At the PBEsol level, Ag1 Te2 Tm1 in P-42_1m, No. 113 shows a volume of 28 Å³ per atom.
At the RPA@r2SCAN level, Pt1 Ta2 V1 in P4/mmm, No. 123 shows a formation energy of -0.3 eV per atom.